Computed values

formula, symmetry, case, theory, remark, result
monoclinic gallium(III) oxide, -, "C(O) defect, Wyckoff letter i, multiplicity 4, bonded to 3 Ga, mean bond length 1.87 Å", r2SCAN with HSE06 band edges, an unsure finite-size correction; a charge may not be stable; the host's gap may be too narrow, (4+/3+) charge transition level above the VBM 1.76 eV; (4+/3+) charge transition level below the CBM 2.44 eV
cyclo[C(CHCH2)CCHCHCH] on Si-terminated IrSi(011) (axes b < a < c), -, -, rev-vdW-DF2, this method missed its lab check, "E_f (vs. CH4(g), H2(g)) 7.07 eV"
W5Si3, I4/mcm, "W vacancy, site of multiplicity 4 and symmetry -42m", RPBE + dilute-defect thermodynamics, the same calculation in r2SCAN missed its lab check on diffusion in compounds, "E_f^eff (300 °C, stoichiometric) 0.36 eV; apparent activation energy of defect formation at 300 °C for a 0.2 at.% Si excess 0.00 eV; apparent activation energy of defect formation at 300 °C for a 0.2 at.% W excess 0.49 eV"
clean Si-Co-Si trilayer-terminated CoSi2(111), -, "N atom (in C6H18N3Sn; bonded to 2 C and Sn) of reacted Sn(NMe2)4 (split into C6H18N3Sn (on Co and Si) and C2H6N (on Si)), coverage 0.91 × 10¹⁴ cm⁻²", RPBE ΔSCF on r2SCAN+rVV10 geometries, "its lab check passed, but had no case like this; other products may be lower; the hole is probably overscreened in this small cell", "N 1s BE (vs. EF, one-point calibration to experiment) 398.23 eV"
Ru(0001) surface with a 1/4 ML p(2×2) oxygen adlayer in hcp hollow sites, -, "intact adsorbed Si(nPr)Cl3, coverage 0.99 × 10¹⁴ cm⁻²", r2SCAN on r2SCAN+rVV10 geometries, "at best metastable, as a reacted form is lower", work function after adsorption 4.56 eV
amorphous 1:1:4 indium-gallium-zinc oxide, -, "O atom (neighbours Zn at 2.01 Å (which has 4 O), Zn at 2.02 Å (4 O), Zn at 2.05 Å (4 O), Zn at 2.07 Å (4 O); 1.93 Å from the defect) at an O vacancy (charge +2; the missing O was bonded to 4 Zn; nearest metals Zn at 2.0 Å, Zn at 2.1 Å, Zn at 2.2 Å, Zn at 2.8 Å and Zn at 3.3 Å)", HSE06 ΔSCF on r2SCAN geometries, "not checked against measurements; a learned potential made the glass; without the cell's charged background, about 0.2 eV higher per unit of positive charge", oxygen 1s core-level binding energy minus its mean value in the film without defects -0.08 eV
"Si(100) slab with H surface coverage of 1.7 atoms per square nanometre, built from the bare p(2×2) surface with buckled dimers", -, lateral cell area of 1.18 nm², r2SCAN+rVV10, -, broken backbonds per supercell 0.0
reaction Ta(N(CH3)2)4N* + H* → Ta(N(CH3)2)3N* + HN(CH3)2* on N-terminated ε-TaN(10-11), -, -, harmonic transition-state theory on RPBE//rev-vdW-DF2, -, "log10 of the forward rate coefficient in s⁻¹ per surface site at 200 °C, for unit coverages of the reactants -10.1; log10 of the forward rate coefficient in s⁻¹ per surface site at 300 °C, for unit coverages of the reactants -6.0; log10 of the forward rate coefficient in s⁻¹ per surface site at 400 °C, for unit coverages of the reactants -3.1; log10 kb (s⁻¹ per site, unit coverages) at 300 °C -22.0"
bare RuAl(110), -, "C atom (in C6H18N3Si; bonded to 3 H and N; one of 6 alike) of reacted SiH(NMe2)3 (split into C6H18N3Si (on Ru) and H (on Ru)), coverage 1.00 per nm²", r2SCAN on r2SCAN+rVV10 geometries, other products may be lower, atoms-in-molecules (AIM) charge on C in the ground state 0.39 e; spread of initial-state C 1s binding-energy shifts over like sites (maximum minus minimum) 0.63 eV
gas-phase DEA reaction YHCl2 + e⁻ → YCl2 + H⁻, -, -, ωB97M-V//ωB97X-D3(BJ), not checked against measurements, thermochemical threshold Eth(0 K) 2.32 eV
decomposition of adsorbed CHCHCH to adsorbed C2H2 and adsorbed CH on Al-terminated θ-CuAl2(001), -, -, r2SCAN+rVV10//rev-vdW-DF2, not checked against measurements, ΔE_rxn (species adsorbed separately) -0.09 eV
SiMe3(OH) adsorbed on bare anatase TiO2(101), -, "coverage 0.86 per nm², intact", HSE06-D3//r2SCAN+rVV10, not checked against measurements, ΔE_ads (negative means binding) -1.42 eV
cleavage of the Si–N bond by HF in water for the Si(CH2SiH3)(OH)2-NHSiH3 cluster model of SiCN, -, "microsolvated by 3 extra waters, 1 mol/L etchant, associative route", r2SCAN-D4/SMD//B3LYP-D4, this method missed its lab check, "ΔG(separated reactants → reactant complex) at 25 °C 21.4 kJ/mol; free energy of the Si–F bond-forming transition state TS1 relative to the isolated reactants at 25 °C 47.1 kJ/mol; free energy of the adduct intermediate relative to the isolated reactants at 25 °C -6.9 kJ/mol; Gibbs free energy of TS2 (Si–N bond cleavage) relative to the separated reactants at 25 °C -5.0 kJ/mol; relative free energy of the product complex (PC) at 25 °C, with the sum of the isolated reactants set to zero -41.6 kJ/mol"
zinc-blende AlAs, F-43m, "As on Al's site, charge +2", r2SCAN meta-GGA, -, Bader charge of one As atom 0.0 Å from the defect center 0.08 e; As Bader charge averaged over 4 atoms located 2.5 Å from the center of the defect -1.26 e; Al Bader charge averaged over 11 atoms located 4.1 Å from the center of the defect 1.99 e
V_N near the Al2O3/Al0.25Ga0.75N(0001) interface, -, "1.5 Å into Al0.25Ga0.75N from interface 1, Ga face (0001) of Al0.25Ga0.75N against Al2O3, site bonded to 1 Al + 3 Ga", HSE06 hybrid DFT, one site in one model; the defect moves or rebonds away from this site; not converged with the cell's size; this method missed its lab check; includes rebonding, "mass-weighted atomic displacement on charge capture or emission, ΔQ (+3/+1) 9.3 amu^½ Å"
bare W(110) slab, -, "reaction CH3O3S* + H2 → MeSO3H + H* at a full inhibitor layer of methanesulfonic acid (bound by MeSO3H → CH3SO3* + ½ H2; 6.1 per nm²), lateral cell area: 1.48 nm²", r2SCAN+rVV10, this method missed its lab check on layers' densities and losses; a higher saddle may lie on the way, "ETS − EIS, with the adsorbed state as initial state (IS) 1.09 eV; apparent barrier (transition state vs. separated reactants) 1.01 eV"